Formula  Space group  Case  Functional  Remark  Result
W on Si's site near the interface of Si4O5N2 on Si(001)  -  1.4 Å into the amorphous Si4O5N2 from interface 2, at a site bonded to 1 N + 3 O  DFT-HSE06  one site in one model; this method missed its lab check  vertical charge transition level above the Si VBM (charge +1 → 0) 1.23 eV; E_relax after vertical transition (+1 → 0) 0.58 eV; vertical charge transition level above the Si VBM (charge 0 → +1) -0.11 eV; E_relax after vertical transition (0 → +1) 0.76 eV; mass-weighted structural difference between the equilibrium geometries in charge states +1 and 0 3.7 amu^½ Å
outward diffusion of N at the Ru(10-11) surface  -  the most weakly bound atom of an adsorbed layer of 10.6 N atoms/nm² (7 per cell), with the others left on the surface, from its most stable site up to 2.15 Å deep to that on the surface  RPBE + harmonic transition-state theory on rescaled rev-vdW-DF2 geometries and vibrations  not checked against measurements; the highest saddle may be that of a move along the surface  base-10 logarithm of the rate constant in s⁻¹ at 200 °C 0.5; base-10 logarithm of the rate constant in s⁻¹ at 300 °C 2.7; base-10 logarithm of the rate constant in s⁻¹ at 400 °C 4.3
the reaction CH3CH2OH* → CH3CHOH* + H* on Ir(111) precovered with 1.9 (Cp) per nm²  -  1.61 nm² cell  harmonic transition-state theory on optB88-vdW//rev-vdW-DF2  the same calculation in rev-vdW-DF2 missed its lab check on clean surfaces' barriers; the layer has a lower arrangement that the search missed; any barrier to entering the layer is left out  log₁₀ of the reaction probability per gas-surface collision at 300 °C, without blocking by the layer -3.3
ordered Hf0.5Zr0.5O2  Pc, no. 7  La at the Zr position complexed with F at the O position, polar orthorhombic phase, Hf and Zr in alternate (001) planes, charge -1, spin 1/2, on the O site with 1 Hf and 2 Zr at a mean 2.11 Å, about C1 symmetry, nucleus: Zr with 7 O at 2.07 to 2.22 Å, 3.3 Å from the atom with the most spin  r2SCAN on HSE06 geometries  this charge is never the stable one  Voronoi atomic spin population ρ 0.112 electrons
In2O3 (Ia-3) with Y on 1.56% of the In sites (4.8×10²⁰ cm⁻³)  -  periodic array of neutral dopants, site beside 6 O, at the undoped r2SCAN lattice, site symmetry 2, no spin-orbit coupling  TASK on r2SCAN geometries  the same calculation in HSE06 missed its lab check; another form is close in energy, and other methods may prefer it  computed bandgap shift upon doping, measured between the host-like band edges 0.056 eV
alpha-aluminum(III) oxide  R-3c, no. 167  Y at the Al position complexed with Si at the Al position, charge -1  DFT-r2SCAN  such values missed their lab check, which had only other elements  Al 2p binding-energy shift from the defect-free crystal in the initial-state approximation (average of 2 atoms 2.9 Å from the defect center) -0.51 eV; Al 2p binding-energy shift from the defect-free crystal in the initial-state approximation (average of 3 atoms 3.1 Å from the defect center) -0.84 eV
H-transfer step from adsorbed CH3NH to the Pt(111) surface, CH3NH* → CH2NH* + H*  -  -  optB88-vdW//rev-vdW-DF2  the same calculation in rev-vdW-DF2 missed its lab check  forward barrier Ea,fwd, referenced to the adsorbed reactant 0.64 eV
amorphous In-Ga-Zn-O (In:Ga:Zn = 1:1:2)  -  Ga atom (bonded to 4 O; 3.58 Å from the defect) at interstitial H (charge -1; as H on metal; nearest metals Zn at 1.6 Å, Zn at 1.9 Å, Ga at 2.5 Å, Zn at 2.6 Å and Ga at 3.0 Å)  LAK on r2SCAN geometries  such values missed their lab check; a learned potential made the glass; usually not the lowest form at this charge  C_Q(⁷¹Ga) -16.4 MHz
near-interface C_Si in SiO2/4H-SiC (polar faces)  -  5.2 Å into the amorphous SiO2 from interface 2, the C face, (000-1), of 4H-SiC against SiO2, at a site bonded to 4 O  DFT-HSE06  one site in one model  total spin moment in charge state 0 0.00 μ_B; minimum bond length at the C atom (C–O bond), charge state 0 1.371 Å; Q(C) from IAO analysis, charge state 0 0.83 e
reaction 3 Ni(tmeda)Cl2(g) + 7 AlI3(g) → Ni3Al(s) + 6 AlClI2(g) + 3 tmeda(g) + 9/2 I2(g)  -  tmeda: tetramethylethylenediamine  rev-vdW-DF2  this method missed its lab check, putting depositions too far uphill  E_elec(products) − E_elec(reactants) 2.47 eV; reaction free energy at 200 °C with each gas at 1 bar -0.78 eV; reaction free energy at 300 °C with each gas at 1 bar -1.37 eV; reaction free energy at 400 °C with each gas at 1 bar -1.97 eV
clean Al(111) single-crystal surface  -  ordered monolayer of the sulfonic acid C10H5F17O3S (R-SO3H → RSO3* + ½ H2, R = 1H,1H,2H,2H-perfluorodecyl), 3.63 molecules per nm², 1 per cell  rev-vdW-DF2  this kind of calculation missed its lab check; such tilts were far too large  tilt angle of the tails relative to the surface normal 29 degrees
the reaction SiHCl3* → SiHCl2* + Cl* on Ni-terminated δ-Ni2Si(100) (axes b < a < c) precovered with 5.7 Cl per nm²  -  1.05 nm² cell  RPBE//rev-vdW-DF2  the barrier may be too high, as the path starts above the reactants' lowest state; the reactant is unbound in this method, so this means little  forward barrier Ea,fwd, referenced to the adsorbed reactant 0.96 eV
indium gallium zinc oxide  P2/m, no. 10  In vacancy complexed with Sn at the Ga position, with its cations ordered, on the In site with 6 O neighbours at a mean 2.19 Å, net spin 2 μB at charge 0 and 1 μB at charge -1  HISS  one charge is never the lowest (negative U); the same atoms are lower as another defect; such values missed their lab check  vertical emission energy for radiative capture of an electron by the defect in charge state 0 1.06 eV; Franck-Condon photoionization energy for electron release from charge -1 3.70 eV; vertical photoluminescence energy for hole capture at charge -1 0.35 eV; vertical optical transition energy for hole ionization at q = 0 2.98 eV
the aqueous cleavage of the Si-N bond of Si(NHSiH3)2(NH2)-NHSiH3 (a cluster model of silicon nitride) by water (helped by H3PO4)  -  3 further explicit waters, etchant at 1 mol/L, associative path  PBE0-D3(BJ)/SMD//B3LYP-D4  this method missed its lab check; the change with temperature is unreliable; another of the molecules may react from a side branch more easily; ωB97M-V's Si-N barriers are far below those from measured etch rates  log10 of the Eyring rate constant per bond (s⁻¹) at 80 °C and 1 M etchant 6.3
non-crystalline Hf2Si2O5N2  -  reaction Hf-O + H2 → Hf-H + H-O of one molecule with one Hf-O bond, at one 1.96 Å bond picked for a low transition state, with the attacked Hf bonded to 4 O and 2 N, and the leaving O to 1 Si and 1 Hf at an angle of 131° to the bond  PBE0-D3(BJ) on r2SCAN+rVV10 geometries  the same calculation in r2SCAN+rVV10 missed its lab check on reaction energies; a learned potential made the glass; other bonds change too; the search is unsure in glasses with a metal; the attacked bond doesn't fully break  overall reaction energy from the free gas molecule and guest-free glass to the product (negative if downhill) 0.66 eV
the reaction Rh(C2H4)2(Cp)* → Rh(C2H4)(Cp)* + C2H4* on Rh(100)  -  -  harmonic transition-state theory on rev-vdW-DF2  this method missed its lab check on barriers; an adsorbate's ring lies on the surface, and has nearly left its metal; an earlier saddle may be higher  log10(kf/s⁻¹) at 200 °C 12.9; log10(kf/s⁻¹) at 300 °C 12.9; log10(kf/s⁻¹) at 400 °C 12.8
reaction GeH3-H + HF2⁻ in water with NH4⁺, breaking the Ge-H bond  -  3 further explicit waters, etchant at 1 mol/L, its parts already together, direct path with no adduct  r2SCAN-D4/SMD//B3LYP-D4  this method missed its lab check  ΔG(separated reactants → reactant complex) at 25 °C 29.2 kJ/mol; free energy barrier measured from the isolated reactants at 25 °C for forming Ge–F and breaking Ge–H with H transfer 114.8 kJ/mol; ΔG of the product complex vs. separated reactants (25 °C) 15.5 kJ/mol
β-Si3N4(0001) with 6.0 OH and 6.0 NH per nm²  -  ordered monolayer of the silanetriol C12H25F3O3Si (O-H* + R-Si(OH)3 → O-Si(OH)2R* + H2O, R = 12,12,12-trifluorododecyl), 2 molecules per nm², 1 per cell  rev-vdW-DF2  this kind of calculation missed its lab check; such changes were mostly too negative; the silanes aren't cross-linked  Φ_coated − Φ_uncoated (step in E_vac at zero band bending) -0.28 eV
wurtzite GaN  P63mc  As on N's site next to interstitial N, net spin 1 μB at charge 0 and 0 μB at charge -1  DD-r2SCAN + one-dimensional multiphonon theory with HSE06 coupling  the pair isn't bound at some charges; such values missed their lab check badly, and real capture can be far faster  direct multiphonon electron capture cross-section at 300 K, charge state 0 7.8e-16 cm²
rhombohedral barium metatitanate  -  Pd at the Ti position  DFT-r2SCAN  -  Bader charge of the Pd atom in charge state +1 1.56 e; Bader charge of the Pd atom in charge state 0 1.49 e; Bader charge of the Pd atom in charge state -1 1.29 e; Bader charge of the Pd atom in charge state -2 1.08 e; Bader charge of the Pd atom in charge state -3 0.78 e; Bader charge of the Pd atom in charge state -4 0.54 e
shorted MIM capacitor with a wurtzite Al0.67Sc0.33N(0001) dielectric and Pt(111) electrodes  -  8 cation planes thick, ordered alloy with zigzag chains of the rarer cation, fcc Pt strained to fit the film, abrupt single-domain model, with Sc in place of all the outermost cations at its top interface, polarized away from the top interface, planes counted from the interface that the polarization points away from  r2SCAN+rVV10  not checked against measurements  average atoms-in-molecules (AIM) charge per cation in cation layer 7 2.23 e; average atoms-in-molecules (AIM) charge per cation in cation layer 8 2.19 e
SiC  P63mc  wurtzite structure, in shear on (0001) along [2-1-10], other stresses relaxed  DFT-PBEsol  -  Cauchy shear stress τ under 21% shear deformation 26.4 GPa; Cauchy shear stress τ under 24.5% shear deformation 28.8 GPa; Cauchy shear stress τ under 28% shear deformation 30.3 GPa; Cauchy shear stress τ under 31.5% shear deformation 30.6 GPa; Cauchy shear stress τ under 35% shear deformation 29.7 GPa
monoclinic hafnium(IV) oxide  P2_1/c, no. 14  S at the O position complexed with S at the O position, charge -1, spin 1/2, on the O site with 3 Hf at a mean 2.08 Å and the O site with 3 Hf at a mean 2.08 Å, about C1 symmetry, nucleus: Hf with 7 O at 2.07 to 2.29 Å, 3.09 Å from the atom with the most spin  PBEsol on HSE06 geometries  -  Voronoi atomic spin population ρ 0.168 electrons
V_O near the interfaces of a HfO2/SiO2 bilayer on Si(001)  -  0.1 Å into the amorphous HfO2 from interface 3, the second interface of SiO2 with HfO2, at a site bonded to 2 Hf + 1 Si  HISS  one site in one model; shallow levels aren't counted; a lower structure may be missing  charge state of lowest formation energy with EF at the silicon valence band edge 2 e; thermodynamically stable charge state for EF at the Si CBM 0.00 e